Compound & Symmetry & Case & Method & Remark & Result \\
\hline
VNi$_5$ & C2/m, #12 & +1% uniaxial deformation along [001] & OFR2 & - & near-Fermi-level density of states (DOS, window half-width ≈ 0.2 eV) 1.038 states/eV per atom \\
Ba$_2$IrO$_4$ & I4/mmm, #139 & (110) biaxial strain, ε = -1% & PET-MAD-S 1.6 (machine-learned potential) & without LO-TO splitting & highest Γ-point phonon frequency 569 1/cm \\
Y$_2$Ir$_2$Cu & Immm, #71 & - & r2SCAN & - & atomic volume 19.5 Å3/atom \\
In$_3$AlAs$_3$Sb & Pmm2, #25 & - & HSE06 & without LO-TO splitting & highest Γ-point phonon frequency 332 1/cm \\
MgS$_2$O$_6$ & R3, #146 & - & rVV10 & - & softest optical mode frequency at q = 0 (negative if unstable) 115.5 1/cm \\
CuAlSnS$_4$ & I$\bar{4}$, #82 & - & PBEsol & - & softest optical mode frequency at q = 0 (negative if unstable) 90.22 1/cm \\
Al$_2$W$_5$ & R$\bar{3}$m, #166 & - & PBEsol & - & C$_{33}$ 458.6 GPa; C$_{44}$ 45.73 GPa; Poisson's ratio (Voigt–Reuss–Hill average) 0.346; longitudinal sound velocity v$_l$ (polycrystalline) 4.682 km s⁻¹; polycrystalline shear wave velocity 2.273 km s⁻¹; elastic-constant Debye temperature T$_D$ 305.7 K \\
Ga5P3Sb2 & Imm2 & - & PBEsol & - & polycrystalline shear wave velocity 2.930 km s⁻¹; elastic-constant Debye temperature T$_D$ 339.6 K \\